DFT results

1. α-cristobalite SiO2(101) with 4.9 F per nm², etch step (*O)SiF3 + CF4(g) → *OCF3 + SiF4(g) (CF4 breaking the last Si-O back bond; once the site has reacted with 2 HF), 1.63 nm² cell: r2SCAN+rVV10 (remark: so low a frequency is only rough) lower bound on the wavenumber of the unstable (imaginary) mode at the TS 120 cm-1